DFT results

## IrCuAl2 [P-6m2]
DFT-r2SCAN results
density of states within about 0.2 eV of the Fermi level: 0.535 states/eV per atom

## LaAuGe [P63mc], under uniaxial strain of +1.6% in the [0001] direction
revPBE results
remark: doubtful
density of states within about 0.2 eV of the Fermi level: 0.310 states/eV per atom